Q: What does GGA-PBEsol give for GaAl2As3 (I-4m2)?
A: The unit-cell parameter a is 4.018 Å, the cell parameter along the c axis is 16.99 Å, the mass per unit volume is 4.220 g/cm3 and the avg. NN distance rNN is 2.457 Å.

Q: What does GGA-PBE give for Sc2Zn2CP2 (No. 187) (-3.6% isotropic strain within the (0001) plane)?
A: The unit-cell parameter a is 3.672 Å, the cell parameter along the c axis is 9.673 Å, the mass per unit volume is 4.331 g/cm3, the avg. NN distance rNN is 2.235 Å, the smallest first-neighbour distance of scandium is 2.120 Å and the longest Sc bond length in the first coordination shell is 2.836 Å.

Task: estimate the GGA-PBE result for DyNd4Ni6Pb11 (No. 65).
Answer: unit-cell parameter a 15.39 Å, cell length b 16.06 Å and cell parameter along the c axis 4.278 Å

Task: estimate the GGA-PBE result for TaNb4C5 (No. 166).
Answer: unit-cell parameter a 3.170 Å, cell parameter along the c axis 38.84 Å, mass per unit volume 9.030 g/cm3, avg. NN distance rNN 2.238 Å, smallest first-neighbour distance of carbon 2.231 Å and longest C bond length in the first coordination shell 2.254 Å